Calculated properties

Compound & Space group & Case & Functional & Remark & Result \\
\hline
free pair of neutral sulfur and lead atoms & - & lowest state identified, negative values mean the lead end is negative & scalar-relativistic r2SCAN & - & dipole moment (1.3 Å apart) -0.16 D; dipole moment (1.4 Å apart) -0.25 D; dipole moment (1.5 Å apart) -0.12 D; dipole moment (1.6 Å apart) 0.20 D; dipole moment (1.8 Å apart) 1.19 D; dipole moment (2 Å apart) 2.35 D \\
a-SiO$_{2}$ with a surface OH coverage of 4.1 per nm² & - & reaction O-H* + Hf(MeCp)2Me(OMe) → O-Hf(MeCp)2Me* + MeOH (Hf(MeCp)2Me(OMe) = methoxo(methyl)bis(methylcyclopentadienyl)hafnium) at a full inhibitor layer of trimethoxy(propyl)silane (bound by Si(nPr)(OMe)3 + H* → SiC5H13O2* + CH4O; 2.8 per nm²), 1.45 nm² supercell & r2SCAN+rVV10 & not checked against measurements; from a constrained structure, not a true saddle; one patch of a glass that a learned potential made; the slab has a lower form & transition-state energy (relative to the separated reactants) 3.44 eV; activation barrier (from the adsorbed state) 4.14 eV; shift of the transition-state energy by the inhibitor (inhibited less uninhibited surface, each at its best site) 4.25 eV \\
bimolecular gas-phase exchange Ga(CH$_{3}$)$_{3}$ + SiH$_{2}$Cl$_{2}$ → GaH(CH$_{3}$)$_{2}$ + SiHCl$_{2}$CH$_{3}$ & - & - & CCSD(T)//ωB97X-D3(BJ) & not checked against measurements; its basis overbinds saddles with such heavy atoms, so the barrier is probably too low & activation enthalpy at 298 K (from separated reactants, singlet path) 84.9 kJ/mol \\
B-covered Ir(111) surface (atomic B adlayer) & - & surface cell area 1.03 nm² & optB88-vdW//rev-vdW-DF2 & the surface itself rearranges & mean formation energy per adsorbate (13.6 per nm², against BH3(g) and H2(g)) -1.08 eV; mean formation energy per adsorbate (15.5 per nm², against BH3(g) and H2(g)) -1.08 eV; mean formation energy per adsorbate (17.4 per nm², against BH3(g) and H2(g)) -1.06 eV; mean formation energy per adsorbate (21.3 per nm², against BH3(g) and H2(g)) -1.04 eV \\
180° domain wall on the (31$\bar{4}$0) plane in wurtzite CdS & - & IDB*, kink density 1 per 3.5 cells, wall displacement via kink migration, ε$_{xx}$ = ε$_{yy}$ = -3% with z along the polar axis & HSE06 on r2SCAN+rVV10 geometries & not checked against measurements & wall energy 127.2 mJ/m²; barrier for the whole wall to move one step 60.7 mJ/m² \\
neutral Si–Ge bond hydrolysis in SiH(OH)$_{2}$–GeH$_{3}$ (SiGe cluster model) in water & - & model with 3 extra explicit waters, reacting associatively in pure water & ωB97M-V/C-PCM//B3LYP-D4 & this method missed its lab check; the change with temperature is unreliable; a lower path may exist; ωB97M-V's barriers for Ge and SiGe are far above those from measured etch rates & log10 of the Eyring rate per bond in s⁻¹ (80 °C, in pure water) 0.0; log10 of the Eyring rate per bond in s⁻¹ (160 °C, in pure water) 0.8 \\
trisilylamine adsorbed on bare TiN(111), ending in Ti & - & coverage 1.08 per nm², intact & r2SCAN+rVV10 & may include a change of the slab's magnetic state; the slab's magnetism is unchecked; the slab's magnetism is probably much exaggerated; at best metastable, as a reacted form is lower in r2SCAN+rVV10 & shortest bond from adsorbate Si to surface Ti 2.59 Å; shortest bond from adsorbate N to surface Ti 2.10 Å; shortest bond from adsorbate H to surface Ti 1.83 Å; largest change in Si-H bond length on adsorption 0.193 Å; largest change in Si-N bond length on adsorption 0.117 Å \\
H-covered GaN(0001)-(2×2) surface with N adatoms & - & neutral Ca atom on Ga's site, 1.05 nm² surface cell & r2SCAN+rVV10 & the polar slab has an unscreened field & mean length of the Ca atom's bonds to the host (in the top atomic layer (a site that bears an adatom)) 2.36 Å; mean length of the Ca atom's bonds to the host (in the third atomic layer) 2.33 Å; mean length of the Ca atom's bonds to the host (in the fifth atomic layer) 2.23 Å \\
glassy InGaZnO$_{4}$ & - & Zn atom (bonded to 4 O; 3.48 Å from the defect) at interstitial H (charge -1; as H on metal; nearest metals Zn at 1.7 Å, Zn at 1.8 Å, Ga at 3.0 Å, Ga at 3.0 Å and Zn at 3.2 Å) & DFT-r2SCAN & not checked against measurements; a learned potential made the glass; usually not the lowest form at this charge; without the cell's charged background, about 0.2 eV higher per unit of positive charge; with the core hole its sign may differ & initial-state Zn 1s binding-energy shift (relative to its element's mean in the defect-free film) 0.07 eV; initial-state Zn 1s binding-energy shift (relative to the same atom without the defect) -0.05 eV \\
thermally activated (plasma-free) ALD of IrAl on IrAl(110) exposing both Al and Ir, exposures in the order Ir(CH2CHCH2)(CO)3, AlCl3, H2 & - & doses: 10 Pa for 2 s then 100 Pa for 10 s then 100 Pa for 10 s, with 5 s purges & a mean-field microkinetic model on RPBE//rev-vdW-DF2 (worse than guessing on published processes) & this model missed its lab check; growth from the precursor alone may be false; the model has no sink for the precursor's carbon, so any that stays limits growth; no growth of IrAl, with solid C favoured; that may be false, as this functional puts deposition too far uphill & net Al growth per cycle (100 °C) 0.00 atoms/nm²; net Ir growth per cycle (100 °C) 0.00 atoms/nm² \\
gas-phase DEA reaction SeO(OH) + e⁻ → Se(OH) + O⁻ & - & - & CCSD(T)//ωB97X-D3(BJ) & not checked against measurements & thermochemical threshold energy at 0 K 2.71 eV \\
hydroxylated m-ZrO$_{2}$($\bar{1}$11) with 4.5 bridging OH/nm² & - & reaction BuSH → SBu* + H* (by S-H scission; BuSH = butanethiol), 1.33 nm² surface unit cell, gas-phase pressure of 10 Pa & transition-state theory on ωB97M-V//r2SCAN+rVV10 & r2SCAN+rVV10 missed its lab check on sticking probabilities; includes a rearrangement of the surface & log10 of the rate constant of the reaction from the adsorbed state in s⁻¹ (250 °C) 11.0 \\
gas-phase dissociative electron attachment e⁻ + IrMe(CO)2 → IrMe(CO)⁻ + CO & - & - & ωB97M-V//ωB97X-D3(BJ) & not checked against measurements & thermochemical threshold energy at 0 K -0.27 eV \\
the aqueous cleavage of the Si-N bond of Si(NH2)3-NHSiF3 (a cluster model of silicon nitride) by acid hydrolysis with H3O⁺ & - & 3 further explicit waters, etchant at 1 mol/L, associative path & PBE0-D3(BJ)/SMD//B3LYP-D4 & this method missed its lab check; the vibrations don't confirm a saddle & Gibbs energy of the first transition state relative to the separated reactants (Si-O forms, 25 °C) 4.1 kJ/mol \\
bare Mo(110) & - & reaction C3H7Si* → C3H7* + Si* at a full inhibitor layer of trichloro(propyl)silane (bound by Si(nPr)Cl3 → SiC3H7* + 3 Cl*; 2.0 per nm²), 1.54 nm² cell & transition-state theory on rev-vdW-DF2//r2SCAN+rVV10 & r2SCAN+rVV10 missed its lab check on layers' densities and losses; other bonds change too; the product can fall back, so it assumes a further step that takes 1 s; the products may lie far above their lowest places & log10 of the net rate per site in s⁻¹, ignoring competing reactions (150 °C) -15.5; log10 of the net rate per site in s⁻¹, ignoring competing reactions (250 °C) -12.5; log10 of the net rate per site in s⁻¹, ignoring competing reactions (350 °C) -10.5; log10 of the net rate per site in s⁻¹, ignoring competing reactions (450 °C) -9.1 \\
YNi2Ge2 & I4/mmm & - & r2SCAN with spin–orbit coupling + Boltzmann transport & the same calculation in r2SCAN missed its lab check & electron mean free path at 295 K, as ρλ over the phonon-limited resistivity (along a) 4.23 nm; electron mean free path at 295 K, as ρλ over the phonon-limited resistivity (along c) 6.18 nm; current-weighted electron mean free path at 295 K (along a) 5.65 nm; current-weighted electron mean free path at 295 K (along c) 7.02 nm \\
pristine (0001) facet of α-phase Al$_{2}$O$_{3}$ & - & surface O atom (bonded to 3 Al, and to Zn of the adsorbate; 0.2 Å below the adsorbate-free surface's top heavy atom; one of 3 alike) beside reacted ZnEt2 (split into C2H5Zn (on O) and C2H5 (on Al)), areal coverage of 0.73 per square nanometer & r2SCAN on r2SCAN+rVV10 geometries & other products may be lower & Bader charge of O (ground state) -1.63 e; Bader charge of O (with the core hole, counting its charge) -0.94 e; range of the initial-state O 1s shifts over the like atoms (highest less lowest) 0.59 eV \\
A-La$_{2}$O$_{3}$ & - & point defect W$_\text{La}$ & DFT-HSE06 & spin-orbit coupling matters here, and is left out; less sure for a partly filled d or f shell; r2SCAN misplaces the host's 4f levels; the host's gap may be too narrow & transition level above valence band (+3/+2) 3.31 eV; transition level below conduction band (+3/+2) 1.96 eV; transition level above valence band (+2/0) 3.69 eV; transition level below conduction band (+2/0) 1.58 eV; transition level above valence band (0/-1) 4.28 eV; transition level below conduction band (0/-1) 0.99 eV \\
amorphous multicomponent oxide with In, Ga and Zn cations in a mole ratio of 2:1:1 & - & O atom (bonded to 3 In and 1 Zn; 2.99 Å from the defect) at interstitial H (charge -1; as H on metal; nearest metals Ga at 1.8 Å, In at 2.1 Å, Zn at 2.6 Å, Zn at 2.7 Å and In at 3.0 Å) & LAK on r2SCAN geometries & such values missed their lab check; a learned potential made the glass; usually not the lowest form at this charge & quadrupole coupling C_Q of ¹⁷O -1.81 MHz \\
Si$_{36}$O$_{75}$H$_{6}$ model of amorphous SiO$_{2}$ with a 1:6 OH-to-Si ratio & - & one CO molecule, lowest-energy solute site in one amorphous cell, centred 3 Å from the nearest atom of the solute-free host, minimum solute–host separation r(O–O) = 3.06 Å & PBE0-D3(BJ) on r2SCAN+rVV10 geometries & not checked against measurements; the glass is a bond-switching model & solution energy (from the free gas, negative if bound) -0.26 eV \\
loss of Br⁻ from IrCl2Br on gas-phase electron attachment to leave neutral IrCl2 & - & - & r2SCAN-D4//ωB97X-D3(BJ) & not checked against measurements & thermochemical threshold energy at 0 K -1.04 eV \\
bare MgO(100) surface & - & reaction MgCl2(PMe3)2* + 2 H* (on O) → Mg vacancy holding 2 H + MgCl2(PMe3)2(g) at a top Mg atom (originally bonded to 5 O), 1.41 nm² surface cell & HSE06-D3(BJ)//r2SCAN+rVV10 & not checked against measurements; a state may be metastable & desorption energy of the etch product 3.36 eV \\
Ti(CH$_{3}$)(ads) → Ti(CH$_{2}$)(ads) + H(ads) on Al-terminated Al$_{3}$Ti(110) & - & - & rev-vdW-DF2 & this method missed its lab check; the barrier may be too low, as DFT didn't follow the whole path & activation barrier from the adsorbed reactant 0.76 eV \\
amorphous ZrO$_{2}$ layer between (001)-oriented TiN electrodes & - & Zr atom (bonded to 6 O at 2.04 to 2.23 Å; 5.5 Å into the amorphous ZrO2 from the electrode's outer plane) in a stack & DFT-r2SCAN & one small model of the interface; the stack has a lower, rebuilt form & Bader charge of Zr (ground state) 2.67 e \\
zinc-blende InSb & F-43m & interstitial O, with the pure elements as reservoirs & rev-vdW-DF2 with HSE06 band edges & an unsure finite-size correction; a lower state may be missing; not checked against measurements & formation energy with Fermi level in mid gap -1.04 eV; most stable charge with Fermi level in mid gap 0.00 e \\
(100)-(2×1) Si$_{0.5}$Ge$_{0.5}$ with a single H on each dimer atom, after trading 1.6 H per nm² for F & - & 1.23 nm² surface cell & r2SCAN+rVV10 & one random arrangement of the alloy & mean Bader charge before the modification (surface Si bonded to 1 F of the added atoms) 0.91 e; mean Bader charge after the modification (surface Si bonded to 1 F of the added atoms) 1.07 e; mean length of the intact back bonds to Ge, Si before the modification (surface Si bonded to 1 F of the added atoms) 2.400 Å; mean length of the intact back bonds to Ge, Si after the modification (surface Si bonded to 1 F of the added atoms) 2.400 Å \\
N_O in amorphous In-Ga-Zn-O (In:Ga:Zn = 3:1:1) & - & at the oxygen site whose three bonds to indium measured 2.03, 2.06 and 2.09 Å before defect formation & DFT-r2SCAN & a learned potential made the glass; not checked against measurements, and a related check on crystals missed; one site in one model & reaction energy of filling the O vacancy (negative if favourable) (from ½N2, charge 0 when empty and -1 when filled, Fermi level at the conduction band minimum) 1.58 eV; reaction energy of filling the O vacancy (negative if favourable) (from ½N2, charge +2 when empty and -1 when filled, Fermi level at the conduction band minimum) 2.10 eV \\
Ga adatom on a free-standing GaSe monolayer containing a single top-layer Se vacancy & - & - & RPBE on r2SCAN+rVV10 geometries & not checked against measurements; may not be converged; a trap on the path costs more to leave & barrier to pass through the sheet from where it lands (from above) 2.24 eV; barrier to pass through the sheet from where it lands (from below) 2.12 eV \\
gas-phase dissociative ionization e⁻ + SiEtCl2 → SiEtCl + Cl⁺ + 2 e⁻ & - & - & CCSD(T)//ωB97X-D3(BJ) & not checked against measurements & thermochemical threshold energy at 0 K 16.22 eV \\
WO(OH)Cl$_{2}$ on Si-terminated tetragonal WSi$_{2}$(112) & - & - & rev-vdW-DF2 & the surface itself rearranges & longest W-O bond length within the adsorbate 2.28 Å; O-H bond length within the adsorbate 0.99 Å \\
the gas-phase dissociative ionization e⁻ + Pd(allyl)(NH2) → Pd(allyl) + NH2⁺ + 2 e⁻ & - & - & PBE0-D3(BJ)//ωB97X-D3(BJ) & not checked against measurements & thermochemical threshold energy at 0 K 13.94 eV \\
the reaction SiH2F2* → SiH2F* + F* on Rh(211) & - & - & harmonic transition-state theory on rev-vdW-DF2 & this method missed its lab check on barriers; a bond is so stretched that an adsorbate may be little more than its pieces; it probably has a faster way to split; only an estimate, as no saddle converged; a reactant or product has no intact minimum & log10 of the backward rate constant in s⁻¹ (300 °C, per site at unit coverages) 12.7 \\